{"formula": "wurtzite beryllium oxide", "sg": "P6_3mc", "case": "Zr dopant on a Be site", "xc": "HSE", "remark": "less sure for a partly filled d or f shell; a charge may not be stable; the host's gap may be too narrow", "charge-state transition level (0/-) referenced to the VBM [eV]": 8.13, "charge-state transition level (0/-) under the CBM [eV]": 1.43, "charge-state transition level (-/2-) referenced to the VBM [eV]": 8.34, "charge-state transition level (-/2-) under the CBM [eV]": 1.23}
{"formula": "ferroelectric orthorhombic hafnium oxide", "case": "C dopant on an O site neighboring a Ti dopant on a Hf site, energetically preferred configuration in each charge state", "xc": "HSE", "remark": "its two charges lie on unlike sites or axes; not checked against measurements", "charge-state transition level (2+/2-) referenced to the VBM [eV]": 3.33, "pressure coefficient of the (+2/-2) charge transition level with respect to the valence band edge [meV/GPa]": 7, "d(EC − ET)/dp, +2/-2 level [meV/GPa]": 2}